Simulation summary

* chlorine at the symmetric [1̄11] tilt boundary Σ7 (321) of bcc molybdenum, boundary loaded with 1.08 solute atoms per nm²: RPBE (remark: the same calculation in r2SCAN missed its lab check) strongest-binding-site segregation energy, relative to the most stable site in bulk Mo (negative if bound) -1.86 eV